At the rev-vdW-DF2 level, the CH3C(O)NC/Ni(111) adsorption system shows a minimum adsorbate–surface C–Ni distance of 1.88 Å, a minimum adsorbate–surface O–Ni distance of 1.94 Å, a longest intra-adsorbate C-N bond length of 1.35 Å, an intra-adsorbate C–C bond length of 1.50 Å, an intramolecular C–H bond length of the adsorbed species of 1.10 Å and an intramolecular C–O bond length of the adsorbed species of 1.27 Å.

At the rev-vdW-DF2 level, CH2CN/δ-Ni2Si(100) (Ni-terminated, axes b < a < c) shows a minimum adsorbate–surface C–Ni distance of 2.04 Å, a minimum adsorbate–surface N–Ni distance of 1.92 Å, an intramolecular C–H bond length of the adsorbed species of 1.10 Å, an intra-adsorbate C–C bond length of 1.40 Å and an intramolecular C–N bond length of the adsorbed species of 1.18 Å.